cubic Rh-Al compound Rh7Al in Fm-3m by r2SCAN+SOC => DOS near E_F (about ±0.4 eV) 0.942 states/eV per atom
Bi2Sc2Sb2Te9, neutral Sb on the Te site (Sb_Te) (site 8 of 9) in a sheet, supercell size: 30 atoms by r2SCAN meta-GGA => separation of the outermost nuclei along the surface normal 7.734 Å, average outward displacement of the defect's nearest neighbors -0.135 Å, maximum host-atom displacement 0.174 Å